Calculated properties

| Crystal | Symmetry | Case | Functional | Remark | Result |
|---|---|---|---|---|---|
| MgO2V | I41/amd, No. 141 | - | PBEsol | - | calculated occupied-unoccupied gap 0.021 eV |
| Se10Sn4Ti | C2/m, No. 12 | - | rVV10 | without LO-TO splitting | top zone-centre optical mode 234 cm^-1 |
| (100)-oriented In2LaMgZn surface | I-4m2, No. 119 | 4.5 Å thick film | r2SCAN | - | average DOS within approximately ±0.2 eV of the Fermi level 0.547 states/eV per atom |
| (001)-oriented CN4NbTi4 surface | I4/mmm, No. 139 | 10.6 Å thick film | PBEsol | - | WF 3.0 eV |
| MgTi4O8 | I-4m2 | neutral Mg-on-Ti antisite, 26-atom cell | PBEsol | - | average DOS within approximately ±0.4 eV of the Fermi level 0.279 states/eV per atom |
| Dion–Jacobson BiCsNb2O7 | - | neutral O interstitial (O_{i}), 44-atom simulation cell, with respect to the elemental phases | vdW-DF-cx | doubtful: it includes the strain energy of another functional's geometry | defect formation enthalpy ΔH_f 0.2 eV |
| P2S4Sc8SeTe | C2/m, No. 12 | - | SOGGA | doubtful: it includes the strain energy of another functional's geometry | excess enthalpy over a mechanical mixture of Imma Sc4PSeS2 and Imma Sc4PTeS2 -14.27 meV atom⁻¹ |
| LaFeSi2 | Cmcm | (001) surface, 10.0 Å film | SCAN+rVV10 | doubtful | WF 3.7 eV |
| CsBC2F8 | P21/m | (010) surface, 11.3 Å film | AM05 | - | electron affinity χ 0.5 eV |
| (001)-oriented Al3GaGe2W3 surface | C2, No. 5 | 6.7 Å thick film | r2SCAN | - | WF 4.3 eV |
| (11-20)-oriented BiCl6CoRb surface | P312, No. 149 | 6.7 Å thick film | LDA | - | valence band maximum below the vacuum level 5.9 eV |
| Hf3ZrCN3 | Pm-3m | As substituting for N, 1 in 12 | PBEsol | - | average DOS within approximately ±0.4 eV of the Fermi level 0.290 states/eV per atom |